DFT results

In6N2P3As in Cm | HSE06 | calculated HOMO-LUMO energy gap ΔEHL: 0.033 eV
(10-10) Sc3Rh2In3 surface in P-62m, film 12.8 angstroms in thickness | HSE06 (remark: doubtful) | N(E) within ~0.2 eV of EF: 0.484 states/eV per atom
SrTl3 in Pm-3m, (111) surface, 8.4 Å film | GGA-PBEsol | surface energy per unit area: 0.49 J/m^2
PbCdSeTe in P1, substitutional Al impurity at the Pb site (Al_Pb) (next to 3 Se), 1-in-9 replacement | HSE06 (remark: doubtful: it includes the strain energy of another functional's geometry) | substitution energy: -0.05 eV